crystal & space group & system & method & remark & result \\
\hline
orthorhombic Mg$_{2}$SSe$_{2}$Zn & Cmc2$_{1}$, No. 36 & lithium substituting for zinc (LiZn) & r2SCAN with HSE06 band edges & further charges may be stable & (0/1−) level relative to the valence band maximum 0.86 eV; (0/1−) level's depth below the conduction band minimum 2.67 eV \\
rhombohedral CsS$_{2}$Tm & R$\bar{3}$m, No. 166 & cesium interstitial ($\mathrm{Cs_{i}}$) & HSE06 hybrid DFT & 4f levels left out & (1+/0) level relative to the valence band maximum 2.95 eV; (1+/0) level's depth below the conduction band minimum 0.05 eV \\